{"compound": "CuGeSiTa", "space_group": "#129", "method": "SevenNet-l3i5 (machine-learned potential)", "lowest optical phonon at the zone centre (negative if imaginary) [cm⁻¹]": 86.91}